Simulation summary

HSE06 predicts that monoclinic silver gold strontium oxide AgAuSrO2 (space group C2/c, #15) has a computed Eg^dir of 2.764 eV.
GW (G₀W₀@r2SCAN) gives PbCu2TiS4 (space group I222) (at 3 GPa) a computed Eg^dir of 0.901 eV.
PBEsol predicts that rhombohedral lithium tantalum oxide Li7TaO6 (space group R3, #146) has a computed Eg^dir of 4.762 eV.
TPSS gives orthorhombic yttrium lutetium tantalum oxide YLu2TaO7 (space group Cmcm, #63) a computed Eg^dir of 3.559 eV.